Within r2SCAN meta-GGA, Mo4CrMn3 [P4/mmm] (+3% biaxial strain in the (001) plane, other dimensions held) (remark: doubtful) is found to have a mean nearest-neighbour (NN) spacing of 2.675 Å, a shortest Cr–neighbor distance in the first coordination shell of 2.650 Å and a longest Cr bond length in the first coordination shell of 2.650 Å.
Sn2Si5 [R3m, rhombohedral] (constrained to the Ge2Si5 lattice) was studied in DFT (PBEsol), where its mean nearest-neighbour (NN) spacing equals 2.324 Å and its ⟨d⟩ from the Sn site to its 4 NNs equals 2.467 Å.
CsK2MnSe4 [I-42m, tetragonal] (120° spiral spin structure) was studied in DFT (PBEsol), where its mean nearest-neighbour (NN) spacing equals 2.638 Å.
Ba2TiNbO6 [P4/mmm] (+2.25% shear strain between [100] and [001]) was studied in r2SCAN meta-GGA, where its mean nearest-neighbour (NN) spacing equals 2.176 Å, its shortest O–neighbor distance in the first coordination shell equals 2.023 Å and its longest O bond length in the first coordination shell equals 2.027 Å.
Ta2Sn3S10 [P-3m1, trigonal] (constrained to the Ta2Sn3Se10 lattice) was studied in r2SCAN+D3(BJ), where its mean nearest-neighbour (NN) spacing equals 2.564 Å and its ⟨d⟩ from the S site to its 3 NNs equals 2.565 Å.
Within HSE06 hybrid DFT, Zn4HgSeTe4 [P1] (+2.4% biaxial strain in the (001) plane, other dimensions held) is found to have a mean nearest-neighbour (NN) spacing of 2.632 Å, a shortest Te–neighbor distance in the first coordination shell of 2.684 Å and a longest Te bond length in the first coordination shell of 2.863 Å.
Pb4SnS5 [R-3m, rhombohedral] (strained +6.75% in shear between [11-20] and [1-100]) was studied in r2SCAN meta-GGA, where its mean nearest-neighbour (NN) spacing equals 2.906 Å, its shortest Pb–neighbor distance in the first coordination shell equals 2.924 Å and its longest Pb bond length in the first coordination shell equals 3.043 Å.
Within r2SCAN meta-GGA, Ta2MoO8 [Cmm2, orthorhombic] (+2.4% equibiaxial strain in (100), other strain components zero) is found to have a mean nearest-neighbour (NN) spacing of 1.871 Å, a shortest O–neighbor distance in the first coordination shell of 1.712 Å and a longest O bond length in the first coordination shell of 2.285 Å.
Within r2SCAN meta-GGA, Hf2Pd3Si4 [P-3m1, trigonal] (constrained to the Hf2Ni3Si4 lattice) is found to have a mean nearest-neighbour (NN) spacing of 2.369 Å and a mean distance between the Pd site and its first-shell neighbors of 2.404 Å.
IrPt2Si4 [C2/m, monoclinic] (constrained to the IrPt2Ge4 lattice) was studied in r2SCAN meta-GGA, where its mean nearest-neighbour (NN) spacing equals 2.478 Å and its ⟨d⟩ from the Si site to its 5 NNs equals 2.537 Å.
Within r2SCAN meta-GGA, Co3BSn [Pm-3m] (+0.75% shear strain between [001] and [110]) is found to have a mean nearest-neighbour (NN) spacing of 2.073 Å, a shortest B–neighbor distance in the first coordination shell of 1.915 Å and a longest B bond length in the first coordination shell of 1.915 Å.
PdPbI6 [R-3m, rhombohedral] (+1.5% equibiaxial strain in (0001), other strain components zero) was studied in r2SCAN meta-GGA, where its mean nearest-neighbour (NN) spacing equals 2.802 Å, its shortest I–neighbor distance in the first coordination shell equals 2.740 Å and its longest I bond length in the first coordination shell equals 2.740 Å.
TiCoSi [P-62m] (+2.25% shear strain between [11-20] and [0001]) was studied in r2SCAN meta-GGA, where its mean nearest-neighbour (NN) spacing equals 2.392 Å, its shortest Co–neighbor distance in the first coordination shell equals 2.312 Å and its longest Co bond length in the first coordination shell equals 2.960 Å.
Within DFT (PBEsol), Ga6PSb5 [Pmmm, orthorhombic] (constrained to the In6PSb5 lattice) is found to have a mean nearest-neighbour (NN) spacing of 2.939 Å and a mean distance between the Ga site and its first-shell neighbors of 3.197 Å.
Within r2SCAN+rVV10, ordered MoOI0.5Cl3.5 [P1, triclinic] (+1.5% equibiaxial strain in (100), other strain components zero) is found to have a mean nearest-neighbour (NN) spacing of 2.129 Å, a shortest O–neighbor distance in the first coordination shell of 1.696 Å and a longest O bond length in the first coordination shell of 1.697 Å.
Within r2SCAN meta-GGA, Sr5Ag [P4/mmm] (+2% biaxial strain in the (100) plane, other dimensions held) is found to have a mean nearest-neighbour (NN) spacing of 3.779 Å, a shortest Sr–neighbor distance in the first coordination shell of 3.468 Å and a longest Sr bond length in the first coordination shell of 4.437 Å.
Ta7Co [Pm-3, cubic] (+1.5% equibiaxial strain in (001), other strain components zero) was studied in r2SCAN meta-GGA, where its mean nearest-neighbour (NN) spacing equals 2.662 Å, its shortest Co–neighbor distance in the first coordination shell equals 2.895 Å and its longest Co bond length in the first coordination shell equals 2.928 Å.
Rh6CoNiAl8 [I4/mmm, tetragonal] (+3% equibiaxial strain in (001), other strain components zero) was studied in r2SCAN meta-GGA, where its mean nearest-neighbour (NN) spacing equals 2.593 Å, its shortest Ni–neighbor distance in the first coordination shell equals 2.549 Å and its longest Ni bond length in the first coordination shell equals 2.549 Å.
Ti2WS2Se4 [P3m1, trigonal] (constrained to the Nb2WS2Se4 lattice) was studied in r2SCAN+D3(BJ), where its mean nearest-neighbour (NN) spacing equals 2.505 Å and its ⟨d⟩ from the Ti site to its 6 NNs equals 2.532 Å.
Within DFT (PBEsol), FePt2Pd6 [C2/m] (+4.5% shear strain between [001] and [010]) is found to have a mean nearest-neighbour (NN) spacing of 2.658 Å, a shortest Fe–neighbor distance in the first coordination shell of 2.639 Å and a longest Fe bond length in the first coordination shell of 2.772 Å.
La2Au3Al4Ge [P-4m2, tetragonal] (uniaxial ε_[100] = -3%, ε_⊥ = 0) was studied in r2SCAN meta-GGA, where its mean nearest-neighbour (NN) spacing equals 2.687 Å, its shortest Au–neighbor distance in the first coordination shell equals 2.480 Å and its longest Au bond length in the first coordination shell equals 2.599 Å.
Within r2SCAN meta-GGA, a 2D slab of indium monotelluride (constrained to the InSe lattice) is found to have a mean nearest-neighbour (NN) spacing of 2.782 Å, a z_max − z_min of the atomic positions of 5.843 Å and a ⟨d⟩ from the Te site to its 3 NNs of 2.790 Å.
Within r2SCAN+rVV10, PtSSe [P6_3mc, hexagonal] (constrained to the HfSSe lattice) is found to have a mean nearest-neighbour (NN) spacing of 2.460 Å and a ⟨d⟩ from the Pt site to its 6 NNs of 2.471 Å.
Within r2SCAN meta-GGA, ordered NiWSi1.5Ge0.5 [P4mm, tetragonal] (strained +4.5% in shear between [100] and [001]) is found to have a mean nearest-neighbour (NN) spacing of 2.498 Å, a shortest Si–neighbor distance in the first coordination shell of 2.438 Å and a longest Si bond length in the first coordination shell of 3.042 Å.
Ir2InB [Cmcm, orthorhombic] (uniaxial ε_[010] = +1%, ε_⊥ = 0) was studied in r2SCAN meta-GGA, where its mean nearest-neighbour (NN) spacing equals 2.371 Å, its shortest In–neighbor distance in the first coordination shell equals 2.887 Å and its longest In bond length in the first coordination shell equals 2.963 Å.
Within r2SCAN meta-GGA, Ac2Y4O8IBr [I4/mmm] (on the lattice of Ac2La4O8IBr) is found to have a mean nearest-neighbour (NN) spacing of 2.489 Å and a ⟨d⟩ from the Y site to its 4 NNs of 2.238 Å.
Within r2SCAN meta-GGA, Ru5NiSi6 [C2/m, monoclinic] (uniaxial ε_[010] = +2%, ε_⊥ = 0) is found to have a mean nearest-neighbour (NN) spacing of 2.488 Å, a shortest Ni–neighbor distance in the first coordination shell of 2.469 Å and a longest Ni bond length in the first coordination shell of 2.511 Å.
Ta2ZrTiSi4 [Pm] (on the lattice of Hf2ZrTiSi4) was studied in r2SCAN meta-GGA, where its mean nearest-neighbour (NN) spacing equals 2.556 Å and its ⟨d⟩ from the Ta site to its 7 NNs equals 2.729 Å.
strontium zirconium selenide [Pnma, orthorhombic] (uniaxial ε_[001] = +1%, ε_⊥ = 0) was studied in r2SCAN meta-GGA, where its mean nearest-neighbour (NN) spacing equals 2.763 Å, its shortest Sr–neighbor distance in the first coordination shell equals 3.199 Å and its longest Sr bond length in the first coordination shell equals 3.509 Å.
Within rVV10, VTi4S6Se4 [P3m1] (on the lattice of VSn4S6Se4) is found to have a mean nearest-neighbour (NN) spacing of 2.547 Å and a ⟨d⟩ from the Ti site to its 6 NNs of 2.564 Å.
HfZrVS6 [R3, rhombohedral] (constrained to the HfZrVSe6 lattice) was studied in rev-vdW-DF2, where its mean nearest-neighbour (NN) spacing equals 2.466 Å and its ⟨d⟩ from the S site to its 3 NNs equals 2.524 Å.
Mo3Mg [Pm-3n, cubic] (constrained to the Mo3Zn lattice) was studied in r2SCAN meta-GGA, where its mean nearest-neighbour (NN) spacing equals 2.537 Å and its ⟨d⟩ from the Mg site to its 12 NNs equals 2.755 Å.